First-principles data

When a Ga atom (bonded to 5 O; 3.43 Å from the defect) at interstitial H (charge -1; as a hydroxyl; nearest metals Zn at 2.4 Å, Zn at 2.5 Å, In at 2.6 Å, Zn at 3.0 Å and Ga at 3.4 Å) in amorphous InGaZnO4 is calculated with DFT-r2SCAN (remark: not checked against measurements; a learned potential made the glass; metals trap two of the electrons, and in HSE06 such forms are almost never as stable as charge +1; without the cell's charged background, about 0.2 eV higher per unit of positive charge; with the core hole its sign may differ), the initial-state Ga 1s binding energy relative to the average for gallium in the defect-free film is 0.42 eV and the initial-state Ga 1s core-level binding energy shift relative to the same atom in the defect-free structure is 0.02 eV.